compound & space group & case & theory & remark & result \\
\hline
amorphous multicomponent oxide with In, Ga and Zn cations in a mole ratio of 2:3:1 & - & O atom (bonded to 1 In, 1 Ga and 2 Zn; 2.95 Å from the defect) at interstitial H (charge -1; as H on metal; nearest metals Ga at 1.7 Å, Zn at 1.7 Å, Ga at 2.5 Å, In at 3.5 Å and In at 3.6 Å) & LAK on r²SCAN geometries & such values missed their lab check; a learned potential made the glass; usually not the lowest form at this charge; includes a lasting rearrangement of the glass & NQCC C_Q for ¹⁷O -1.11 MHz \\
AlN & P6$_3$mc & decohesion at a (10-10) layer of iron atoms substituting for aluminum, wurtzite phase, Fe areal density 1.62 nm⁻² (1 per 4 in-plane primitive cells), neutral supercell, cleavage plane between atomic layers separated by 1.79 Å, mixed Al/N termination on each side, Fe in the uncleaved crystal & DFT (r2SCAN) & - & QTAIM atomic charge q(Fe) 1.51 e; minimum Fe-N distance 1.956 Å; μ(Fe) 3.88 Bohr magnetons; out-of-plane expansion at the sheet 0.02 Å \\
SiClCH3(ads) → SiCH3(ads) + Cl(ads) on NiSi(010) (Ni/Si termination, b < a < c) & - & - & harmonic transition-state theory on rev-vdW-DF2 & this method missed its lab check on barriers; the surface itself rearranges; the barrier may be too low, as DFT didn't follow the whole path & log10(k$_f$/s⁻¹) at 200 °C 8.3; log10(k$_f$/s⁻¹) at 300 °C 9.0; log10(k$_f$/s⁻¹) at 400 °C 9.5; log10 of the reverse rate constant in s⁻¹ at 300 °C, per site at unit coverages 6.1 \\
hydrogenated amorphous silicon carbide (SiC:H) with 42% H (modelled as Si40C44H60) & - & reaction Si-C + H2S → Si-SH + H-C of one molecule with one Si-C bond, at one 1.86 Å bond picked as typical, with the attacked Si bonded to 1 H and 3 C, and the leaving C to 4 Si at angles of 95°, 104° and 109° to the bond, with the molecule beside it, before it reacts & r²SCAN+rVV10 & the glass is a bond-switching model & d(Si–C) between the attacked and leaving atoms 1.86 Å; interatomic distance from the attacked Si center to the S of the reacting molecule 4.35 Å; distance between the S of the molecule and the transferred H 1.35 Å; distance between the leaving-group carbon and the transferring hydrogen 3.81 Å \\
clean nickel (111) surface & - & reaction N2H4 → NH2* + NH2* (dissociative adsorption), surface cell area 0.83 nm² & r²SCAN+rVV10 & - & R(N-N) in the transition-state geometry, bond broken 2.01 Å; lower bound on the imaginary vibrational wavenumber of the transition state 506 cm^-1 \\
bare cubic TaN(100) & - & recoil ejection of Ta from the surface, 9.477 eV primary knock-on atom Ta, 0.35 Å deeper than the outermost atom, 5 Ta–N bonds to the slab, directed along the normal toward vacuum, 0.77 nm² cell, 0 K, one simulation & r²SCAN molecular dynamics & - & Ta height change z(16.41 fs) − z(0) 0.51 Å; Ta height change z(36.06 fs) − z(0) 1.07 Å; Ta height change z(55.71 fs) − z(0) 1.56 Å; Ta height change z(78.17 fs) − z(0) 2.02 Å; Ta height change z(109.04 fs) − z(0) 2.50 Å; Ta height change z(151.15 fs) − z(0) 3.01 Å \\
Al$_2$Au & Fm-3m & Ni diffusion via vacancies, at an Al lattice site with a paired Al vacancy, rich limits bounded by the pure elements or by spontaneously forming vacancies, no competing compounds included & RPBE on r²SCAN geometries & the same calculation in r2SCAN missed its lab check; an upper bound; diffusion in real samples may be far faster & activation energy of diffusion with equilibrium vacancies, Au-rich 1.41 eV; activation energy of diffusion with equilibrium vacancies, Al-rich 2.03 eV \\
rock-salt PbSe & - & B interstitial (B$_\text{i}$) & DD-RSH-CAM & a lower state may be missing; spin-orbit coupling matters here, and is left out; this method missed its lab check & (+1/+3) defect level above the top of the valence band 0.49 eV; (+1/+3) defect level below the bottom of the conduction band 0.04 eV \\
clean niobium (110) surface & - & reaction N2H4 → NHNH2* + H* (dissociative adsorption), surface cell area 1.23 nm² & r²SCAN+rVV10 & not checked against measurements & energy of adsorption before reaction, with negative values for bound states -1.72 eV; E(product) − E(separated reactants) -3.07 eV; E(product, best site found) − E(separated reactants) -3.53 eV \\
interstitial H near the interface of amorphous Al2O3 on ZnO(11-20) & - & 2.3 Å into the ZnO from interface 1, bonded to 1 O at charge +1, bonded to 2 Zn at charge -1, Fermi level at the VBM of ZnO, against H2 molecules & DFT (r2SCAN) & one site in one model; not checked against measurements & formation energy for a defect charge of +1 -1.66 eV; formation energy for a defect charge of 0 2.38 eV; formation energy for a defect charge of -1 3.07 eV \\
dicobalt hexacarbonyl tert-butylacetylene adsorbed on Ir(111), with a quarter layer of O in fcc hollows (2×2) & - & non-dissociative adsorption, θ = 0.98 nm⁻² & r²SCAN+rVV10 & at best metastable, as a reacted form is lower in r2SCAN+rVV10 & net atoms-in-molecules (Bader) charge on the adsorbate -0.13 e; adsorbate-induced work-function shift, Δφ -0.78 eV \\
zinc-blende ZnS & - & antisite S on the Zn sublattice (SZn), charge +1, Cs but nearly C2v symmetry, local vibrational mode: the 3rd highest of 3, mostly of atoms other than the defect's S, in a phonon gap & HSE06 at r²SCAN's lattice & its lab check passed, but had no case like this & ω$_{harm}$ (64-site cell, 1 k-point) 259 cm^-1 \\
hydroxylated hexagonal La$_2$O$_3$(0001) with a surface OH concentration of 10.0 × 10¹⁴ cm⁻² & - & surface O atom (bonded to H and 2 La; 0.2 Å above the adsorbate-free surface's top heavy atom) beside reacted F2 (split into 2 × F (on La)), adsorbate coverage of 0.83 per nm² & r²SCAN on r²SCAN+rVV10 geometries & one of several forms of this termination; the surface is metastable, as it has a lower form; other products may be lower & O Bader charge (ground state) -1.35 e \\
an N vacancy near the interface of Al2SiO5 on GaN(0001) & - & 0.8 Å into the GaN from interface 2, the N face, (000-1), of GaN against Al2SiO5 & TASK & one site in one model; a metastable level in HSE06; includes a wider rearrangement of the stack; the same calculation in HSE06 missed its lab check & E(+3/+2) − E$_V$, with E$_V$ of GaN 0.28 eV; E(+2/+1) − E$_V$, with E$_V$ of GaN 0.16 eV; E(+1/0) − E$_V$, with E$_V$ of GaN 3.05 eV; E(0/-1) − E$_V$, with E$_V$ of GaN 3.05 eV \\
diamond(111), with one H on each top C atom, after adsorbing 1.1 O per nm² & - & removal of one surface atom as CO(g), surface unit cell of 0.88 nm² & RPBE//r²SCAN+rVV10 & not checked against measurements; an upper bound & ΔE$_{removal}$ at the most favorable site found, with any ligands drawn from the surface 4.03 eV \\
solid Al2(C5H10N)2(Me)4 (C5H10N has SMILES [NH-]C1CCCC1) & - & molecules packed in space group P41212, Z(primitive) = 4 & r²SCAN+rVV10//rev-vdW-DF2 & the same calculation in rev-vdW-DF2 missed its lab check on differences between like compounds; melting and decomposition are ignored & log10(p$_{vap}$/Pa) at 25 °C -3.6; log10(p$_{vap}$/Pa) at 100 °C 0.7; log10(p$_{vap}$/Pa) at 150 °C 2.7; log10(p$_{vap}$/Pa) at 200 °C 4.2; sublimation temperature at 1 Torr vapor pressure 408 K \\